Calculated properties

| crystal | space group | system | method | result |
|---|---|---|---|---|
| orthorhombic TiAgB | #63 | -1.2% biaxial strain in the (100) plane | AM05 | N(E) within ~0.2 eV of EF 0.393 states/eV per atom |
| RhPtAl2 | Fm-3m | - | r2SCAN | formation energy from the elements -1.05 eV atom⁻¹ |